Simulation summary

rev-vdW-DF2 predicts that the reaction Ni(EtCp)2(g) + Si2H6(g) → NiSi2(s) + 2 cyclo[C(CHCH3)CHCHCHCH](g) + 4 H2(g) (remark: this method missed its lab check, putting depositions too far uphill) has an E_elec(products) − E_elec(reactants) of -0.11 eV, a free energy change of the reaction at 200 °C, 1 bar of each gas of -2.80 eV, a free energy change of the reaction at 300 °C, 1 bar of each gas of -3.28 eV and a free energy change of the reaction at 400 °C, 1 bar of each gas of -3.76 eV.
optB88-vdW//rev-vdW-DF2 gives the reaction Rh(MeCp)(chd)(g) + 12 HCOOH(g) → Rh(s) + 24 CO(g) + 39/2 H2(g) (chd: 1,3-cyclohexadiene) (remark: this method missed its lab check, putting depositions too far uphill) an E_elec(products) − E_elec(reactants) of 27.19 eV, a free energy change of the reaction at 200 °C, 1 bar of each gas of 1.83 eV, a free energy change of the reaction at 300 °C, 1 bar of each gas of -2.40 eV and a free energy change of the reaction at 400 °C, 1 bar of each gas of -6.65 eV.
r²SCAN+rVV10//rev-vdW-DF2 gives Ti(CH3CH(CH3)O)4(g) + 4 SiH3Cl(g) → TiSi2(s) + 4 CH3C(CH3)O↑ + 2 SiCl2↑ + 8 H2↑ (remark: this method missed its lab check, putting depositions too far uphill) an E_elec(products) − E_elec(reactants) of 9.15 eV, a free energy change of the reaction at 200 °C, 1 bar of each gas of 2.26 eV, a free energy change of the reaction at 300 °C, 1 bar of each gas of 1.03 eV and a free energy change of the reaction at 400 °C, 1 bar of each gas of -0.21 eV.
RPBE//rev-vdW-DF2 predicts that the reaction Ru(acac)3(g) + 1/2 H2(g) → Ru(s) + Hacac(g) + 2 CH2CO(g) + 5/2 C2H4(g) + CO2(g) (Hacac: acetylacetone (enol), acac: acetylacetonate) (remark: this method missed its lab check, putting depositions too far uphill) has an E_elec(products) − E_elec(reactants) of 2.13 eV, a free energy change of the reaction at 200 °C, 1 bar of each gas of -2.28 eV, a free energy change of the reaction at 300 °C, 1 bar of each gas of -3.12 eV and a free energy change of the reaction at 400 °C, 1 bar of each gas of -3.94 eV.
r²SCAN+rVV10//rev-vdW-DF2 predicts that the reaction 1/2 [Cu(iPr-amd)]2(g) → Cu(s) + CH3CH(CH3)NC(CH3)NC(CH3)CH3(g) + 1/2 H2(g) (iPr-amd: N,N'-diisopropylacetamidinate) (remark: this method missed its lab check, putting depositions too far uphill) has an E_elec(products) − E_elec(reactants) of 0.52 eV, a free energy change of the reaction at 200 °C, 1 bar of each gas of -0.51 eV, a free energy change of the reaction at 300 °C, 1 bar of each gas of -0.70 eV and a free energy change of the reaction at 400 °C, 1 bar of each gas of -0.88 eV.
RPBE//rev-vdW-DF2 gives the reaction 3/2 [RhCl(CO)2]2(g) + 11/6 Si3H8(g) → Rh3Si4(s) + 3/2 SiCl2(g) + 6 CO(g) + 22/3 H2(g) (remark: this method missed its lab check, putting depositions too far uphill) an E_elec(products) − E_elec(reactants) of -0.21 eV.
rev-vdW-DF2 gives the reaction Sc(acac)3(g) + SiH3N(CH3)2(g) → ScSi(s) + 9/4 CH3C(O)CHCCH2(g) + CH3NCH2(g) + 15/4 CO(g) + 23/4 H2(g) (acac: acetylacetonate) (remark: this method missed its lab check, putting depositions too far uphill) an E_elec(products) − E_elec(reactants) of 16.16 eV, a free energy change of the reaction at 200 °C, 1 bar of each gas of 7.10 eV, a free energy change of the reaction at 300 °C, 1 bar of each gas of 5.51 eV and a free energy change of the reaction at 400 °C, 1 bar of each gas of 3.93 eV.
r²SCAN+rVV10//rev-vdW-DF2 gives the reaction Hf(CH3O)(MeCp)2(CH3)(g) + SiHCl3(g) → HfSi(s) + 2 cyclo[C(CH2)CHCHCHCH](g) + CO(g) + H2(g) + CH4(g) + 3 HCl(g) (remark: this method missed its lab check, putting depositions too far uphill) an E_elec(products) − E_elec(reactants) of 8.55 eV, a free energy change of the reaction at 200 °C, 1 bar of each gas of 3.94 eV, a free energy change of the reaction at 300 °C, 1 bar of each gas of 3.11 eV and a free energy change of the reaction at 400 °C, 1 bar of each gas of 2.29 eV.
optB88-vdW//rev-vdW-DF2 gives the reaction NiCp(NO)(g) + SiH4(g) → NiSi(s) + 4/5 CpH(g) + CO(g) + 3/5 H2(g) + NH3(g) (remark: this method missed its lab check, putting depositions too far uphill) an E_elec(products) − E_elec(reactants) of -2.75 eV, a free energy change of the reaction at 200 °C, 1 bar of each gas of -3.58 eV, a free energy change of the reaction at 300 °C, 1 bar of each gas of -3.78 eV and a free energy change of the reaction at 400 °C, 1 bar of each gas of -3.97 eV.
r²SCAN+rVV10//rev-vdW-DF2 gives the reaction 5 MoH2Cp2(g) + Si3H8(g) → Mo5Si3(s) + 10 CpH(g) + 4 H2(g) (remark: this method missed its lab check, putting depositions too far uphill) an E_elec(products) − E_elec(reactants) of -2.27 eV, a free energy change of the reaction at 200 °C, 1 bar of each gas of -7.69 eV, a free energy change of the reaction at 300 °C, 1 bar of each gas of -8.86 eV and a free energy change of the reaction at 400 °C, 1 bar of each gas of -10.00 eV.
optB88-vdW//rev-vdW-DF2 predicts that the reaction Ti(CH3CH(CH3)O)4(g) + (CH3)2NNH2(g) → TiN(s) + 3 CH3C(CH3)O(g) + CH3CH2CH3(g) + HN(CH3)2(g) + 1/2 H2(g) + H2O(g) (remark: this method missed its lab check, putting depositions too far uphill) has an E_elec(products) − E_elec(reactants) of 1.38 eV, a free energy change of the reaction at 200 °C, 1 bar of each gas of -2.50 eV, a free energy change of the reaction at 300 °C, 1 bar of each gas of -3.22 eV and a free energy change of the reaction at 400 °C, 1 bar of each gas of -3.92 eV.
optB88-vdW//rev-vdW-DF2 gives the reaction 6 Ni(s) + Si2H6(g) → 2 Ni3Si(s) + 3 H2(g) (remark: not checked against measurements) an E_elec(products) − E_elec(reactants) of -3.61 eV, a free energy change of the reaction at 200 °C, 1 bar of each gas of -4.63 eV, a free energy change of the reaction at 300 °C, 1 bar of each gas of -4.82 eV and a free energy change of the reaction at 400 °C, 1 bar of each gas of -5.02 eV.